r²SCAN gives tetragonal dizirconium silicide [I4/mcm] (remark: not checked against measurements) a ρ₀λ product along a (constant mean free path approximation) of 28.6 ×10⁻¹⁶ Ω m², a product of bulk resistivity and electron mean free path for current along c, with constant mean free path of 11.7 ×10⁻¹⁶ Ω m² and a product of bulk resistivity and electron mean free path, averaged over current directions, with constant mean free path of 19.3 ×10⁻¹⁶ Ω m².